Calculated properties

According to LDA, an Au(Ru) center in marcasite-type RuN2 (1 in 8) (remark: doubtful: it includes the strain energy of another functional's geometry) has a substitution energy of 2.87 eV.
According to PBEsol, PbNi9Ge2 (P-3m1, #164) has a transverse speed of sound in a polycrystal of 2.822 km/s and an elastic Debye temperature of 414.2 K.
At the HSE06+D3(BJ) level, InGaSe3 (Cmc21) (remark: doubtful: it includes the strain energy of another functional's geometry) shows a formation energy of -0.66 eV/atom.
According to r2SCAN+D3(BJ), a Ga(Ge) (q = 0) center in GaGeSe (R-3m, #166) (24-atom cell) has a mean outward shift of the defect site's first shell of neighbours of 0.014 Å and a largest shift of a host atom of 0.088 Å.
At the PBEsol level, the (10-11) facet of PtRu (R-3m, #166) (9.3 Å film) shows a work function of 5.37 eV.
According to r2SCAN, Bi3SbGe2O10 (P1, #1) has a density of 7.487 g/cm³, a mean distance to the nearest neighbour of 1.941 Å, a lattice constant a of 5.358 Å, a lattice constant b of 5.502 Å, a lattice constant c of 8.358 Å and a mean distance from Bi to its 6 nearest neighbours of 2.388 Å.
According to LDA, a V(Y) (q = 0) center (next to 3 P and 3 S) in Y8P3S4 (C2/m, #12) (30-atom cell) has a density of states within about 0.4 eV of the Fermi level of 0.349 states/eV per atom.
According to r2SCAN, a V(Mo) (q = 0) center in CrMoWC3 (P3m1, #156) (24-atom cell) has a mean outward shift of the defect site's first shell of neighbours of 0.081 Å and a largest shift of a host atom of 0.099 Å.